Calculated properties

Task: estimate the HSE06 result for an interstitial Pd atom (Pdᵢ) in Si₂CN₄ (Aea2).
Answer: d_min(Pd–N), q = +2 2.07 Å, d_min(Pd–N), q = +1 2.20 Å, d_min(Pd–C), q = 0 2.08 Å, d_min(Pd–C), q = -1 2.03 Å and d_min(Pd–C), q = -2 2.03 Å